Simulation summary

CLi(1 0 0) (Immm), d_slab = 5.4 Å by DFT-r2SCAN → surface formation energy 0.60 J m⁻²
BeFeNiSi(1 1 0) (F-43m), d_slab = 9.5 Å by WC (remark: doubtful: it includes the strain energy of another functional's geometry) → surface formation energy 2.36 J m⁻²
GeS3Sn4Te2(0 1 0) (R3m), d_slab = 6.2 Å by DFT (LDA) (remark: doubtful: it includes the strain energy of another functional's geometry) → surface formation energy 0.47 J m⁻²
IrRu(1 1 0) (P4/mmm), d_slab = 3.8 Å by DFT-PBE (remark: doubtful: it includes the strain energy of another functional's geometry) → surface formation energy 3.01 J m⁻²
LiMgSn(1 1 0) (F-43m), d_slab = 9.0 Å by DFT-PBE (remark: doubtful: it includes the strain energy of another functional's geometry) → surface formation energy 0.43 J m⁻²
α-Ti(0001), d_slab = 4.6 Å by RPBE (remark: doubtful: it includes the strain energy of another functional's geometry) → surface formation energy 1.76 J m⁻²; vs expt.: Ti (P63/mmc): mean surface energy = 1.7 J/m²
MoSi6W2(0 0 1) (Fmmm), d_slab = 13.7 Å by PET-OMAD-S (machine-learned potential) → surface formation energy 2.22 J m⁻²
L12 Ag3In(1 1 1), d_slab = 9.8 Å by BLYP (remark: doubtful: it includes the strain energy of another functional's geometry) → surface formation energy 0.13 J m⁻²
FHNa2(1 1 0) (P4/mmm), d_slab = 7.0 Å by PBEsol+D3(BJ) (remark: doubtful: it includes the strain energy of another functional's geometry) → surface formation energy 0.49 J m⁻²
ordered Hf0.5Ti0.5N(1 0 0) (P4/nmm), d_slab = 4.7 Å by PET-OMAD-S (machine-learned potential) → surface formation energy 2.96 J m⁻²
KBiS2 (R-3m), (11-20) surface, 6.1 Å film by RPBE (remark: doubtful: it includes the strain energy of another functional's geometry) → surface formation energy 0.41 J m⁻²
IrO4Ti(0 1 0) (Cmmm), d_slab = 9.7 Å by DFT-r2SCAN → surface formation energy 1.10 J m⁻²
C2TaV(1 1 0) (P4/mmm), d_slab = 6.5 Å by DFT-PBEsol → surface formation energy 1.65 J m⁻²
LuNi2Sb2Sc(11-20) (R3m), d_slab = 8.6 Å by DFT-PBE (remark: doubtful: it includes the strain energy of another functional's geometry) → surface formation energy 1.32 J m⁻²
CuTh2(1 0 1) (I4/mcm), d_slab = 11.1 Å by PET-MAD-S 1.6 (machine-learned potential) → surface formation energy 1.30 J m⁻²
O3Sc2(11-20) (R3m), d_slab = 8.5 Å by DFT-PBEsol → surface formation energy 0.84 J m⁻²
C2Gd(1 1 0) (I4/mmm), d_slab = 5.2 Å by DFT-PBEsol (remark: not the ground state) → surface formation energy 0.77 J m⁻²
NbO5V(0 1 0) (Cm), d_slab = 9.2 Å by PBE+U (remark: doubtful: it includes the strain energy of another functional's geometry) → surface formation energy 0.57 J m⁻²
SrCu2O3 (Cmmm), (100) surface, 5.9 Å film by DFT-r2SCAN (remark: doubtful: it includes the strain energy of another functional's geometry) → surface formation energy 1.01 J m⁻²
Ge4Se2SnTe3(0 1 0) (Cm), d_slab = 6.2 Å by PET-MAD-S 1.6 (machine-learned potential) → surface formation energy 0.40 J m⁻²
C3GeSi3Sn(11-20) (P3m1), d_slab = 8.4 Å by PET-OMat-S (machine-learned potential) → surface formation energy 0.98 J m⁻²
ClCsITl(1 1 0) (P4mm), d_slab = 10.5 Å by DFT-PBEsol (remark: doubtful: it includes the strain energy of another functional's geometry) → surface formation energy 0.11 J m⁻²
AuCoMn2(1 1 0) (P4/mmm), d_slab = 8.4 Å by DFT-PBE (remark: not the ground state; doubtful: it includes the strain energy of another functional's geometry) → surface formation energy 1.54 J m⁻²
Hf2S3O (P21), (001) surface, 19.7 Å film by DFT-PBE → surface formation energy 0.68 J m⁻²
theta-Al2O3 (C2/m), (001) surface, 10.9 Å film by rigid-ion Morse (force field) → surface formation energy 2.45 J m⁻²; vs expt.: Al2O3 (phase not stated): mean surface energy = 0.905 J/m² (polycrystal)
La3SiI5 (P-1), (010) surface, 8.7 Å film by PBEsol+D3 (remark: doubtful: it includes the strain energy of another functional's geometry) → surface formation energy 0.20 J m⁻²
t-Te(0001), d_slab = 9.9 Å by DFT-PBE → surface formation energy 0.34 J m⁻²
zinc-blende BiGa(1 1 0), d_slab = 9.0 Å by PET-OMat-S (machine-learned potential) → surface formation energy 0.31 J m⁻²
AlN3ScY(11-20) (P3m1), d_slab = 4.8 Å by DFT-r2SCAN (remark: doubtful: it includes the strain energy of another functional's geometry) → surface formation energy 2.57 J m⁻²
BaGePt(0 0 1) (P213), d_slab = 6.8 Å by PET-OMAD-S (machine-learned potential) → surface formation energy 0.88 J m⁻²
Se4SnTi(1 1 0) (Imma), d_slab = 5.3 Å by PET-OMat-S (machine-learned potential) → surface formation energy 0.19 J m⁻²
AlO3Y(11-20) (R-3c), d_slab = 5.3 Å by SevenNet-0 (machine-learned potential) → surface formation energy 1.08 J m⁻²